According to PBEsol, Zn5S3SeTe (C222) has a mh* (harmonic average over directions) of 0.350 m_e and a total energy with respect to the Imm2-ordered phase of -1.661 meV/atom.

According to PBEsol, monoclinic yttrium indium nitride Y5InN6 (C2/m) has a ⟨d⟩ from the Y site to its 6 NNs of 2.405 Å.